Calculated properties

Formula; Symmetry; Method; Lowest optical phonon frequency at Γ (imaginary shown as negative) [cm^-1]
SrMnF6; R-3m; PBEsol; -29.73